DFT results

We ran RPBE on cubic NbN (Fm-3m) (in uniaxial strain normal to (100), lateral lattice held) (remark: not checked against measurements; in r2SCAN the structure is unstable, or nearly so, even before it's strained; earlier instabilities weren't tested) and found that its ideal strength under uniaxial strain (first maximum of the true stress) is 30.1 GPa and its engineering tensile strain at peak stress is 13.5 %.

When cubic CoAl (Pm-3m) (in uniaxial strain normal to (110), lateral lattice held) is calculated with DFT (PBEsol) (remark: not checked against measurements; in r2SCAN an instability sets in before the peak), the ideal strength under uniaxial strain (first maximum of the true stress) is 37.4 GPa and the engineering tensile strain at peak stress is 24 %.

When cubic BAs (F-43m) (in uniaxial strain normal to (111), lateral lattice held) is calculated with DFT (PBEsol) (remark: not checked against measurements), the ideal strength under uniaxial strain (first maximum of the true stress) is 28.8 GPa and the engineering tensile strain at peak stress is 15 %.